At the HSE06 level, 4H-SiC shows a computed min. direct gap of 4.37 eV and a computed band gap with SOC of 3.13 eV. In the lab, it shows a band gap of 3.26 eV (4H, 300 K). In the lab, SiC (cubic, F-43m) shows a smallest direct gap of 6.0 eV (300 K).

According to HSE06, Zn3(AsO4)2 (P21/c) has a computed min. direct gap of 4.22 eV and a computed band gap with SOC of 4.16 eV.

According to HSE06, CaFe₂SnO₆ (R3) has a computed min. direct gap of 3.73 eV and a computed band gap with SOC of 3.57 eV.

At the HSE06 level, Cs₃VO₃S (P2₁/m) shows a computed min. direct gap of 4.35 eV and a computed band gap with SOC of 4.33 eV.

At the HSE06 level, KTlZnF₄ (I4mm) shows a computed min. direct gap of 5.21 eV, a computed band gap with SOC of 4.97 eV and a computed minimum vertical band gap in the presence of SOC of 4.97 eV.

According to HSE06, K₂MnCr₂Se₆ (C2/m) has a computed min. direct gap of 0.73 eV.

According to r2SCAN, AcMgReO₆ (P312) has a computed min. direct gap of 2.43 eV and a computed band gap with SOC of 2.23 eV.

At the HSE06 level, KMo2O6F (C2/c) shows a computed min. direct gap of 4.25 eV and a computed band gap with SOC of 4.21 eV.

At the HSE06 level, KNa2RhH6 (P-3m1) shows a computed min. direct gap of 3.88 eV, a computed band gap with SOC of 3.82 eV and a computed minimum vertical band gap in the presence of SOC of 3.82 eV.

At the r²SCAN+rVV10 level, Cs₂KTaTe₄ (I4̄2m) shows a computed min. direct gap of 1.63 eV and a computed band gap with SOC of 1.49 eV.

At the HSE06 level, TlPb₂BrF₄ (P4/mmm) shows a computed min. direct gap of 3.88 eV, a computed band gap with SOC of 3.50 eV and a computed minimum vertical band gap in the presence of SOC of 3.60 eV.

According to r2SCAN, Na₄InSbO₆ (C2) has a computed min. direct gap of 3.21 eV and a computed band gap with SOC of 3.12 eV.

At the HSE06 level, Sn(SCN)F (Pnma) shows a computed min. direct gap of 3.83 eV, a computed band gap with SOC of 3.53 eV and a computed minimum vertical band gap in the presence of SOC of 3.81 eV.

According to r2SCAN, Ga₃AsS₃ (Cm) has a computed min. direct gap of 1.36 eV.

At the HSE06 level, Na₃AcS₃ (R3̄) shows a computed min. direct gap of 4.00 eV, a computed band gap with SOC of 3.97 eV and a computed minimum vertical band gap in the presence of SOC of 3.97 eV.

At the r2SCAN level, Fr₂RbSiF₇ (Cmmm) shows a computed min. direct gap of 5.93 eV, a computed band gap with SOC of 5.84 eV and a computed minimum vertical band gap in the presence of SOC of 5.84 eV.

According to HSE06, Ba₂LaMoO₆ (C2/m) has a computed min. direct gap of 1.43 eV.

According to HSE06, Ag₃CuO₂ (R3̄m) has a computed min. direct gap of 1.27 eV and a computed band gap with SOC of 1.24 eV.

According to HSE06, Tl₃Sc₃PaSe₈ (R3̄m) has a computed min. direct gap of 1.58 eV.

At the HSE06 level, Al7S10 (R32) shows a computed min. direct gap of 3.69 eV and a computed band gap with SOC of 3.68 eV.

At the HSE06 level, PbGe₂O₆ (P3̄1m) shows a computed min. direct gap of 1.74 eV, a computed band gap with SOC of 1.68 eV and a computed minimum vertical band gap in the presence of SOC of 1.77 eV.

According to GW (G₀W₀@r²SCAN), KAsO₂ (Pbcm) has a computed min. direct gap of 6.48 eV, a Z factor at the valence band edge of 0.78, a Z(CBM) of 0.82, a computed band gap with SOC of 6.42 eV and a computed minimum vertical band gap in the presence of SOC of 6.48 eV.

At the HSE06 level, CsIrO₄ (I4₁/a) shows a computed min. direct gap of 2.32 eV.

According to HSE06, Na₂TiSi₄O₁₁ (I4/m) has a computed min. direct gap of 4.47 eV and a computed band gap with SOC of 4.46 eV.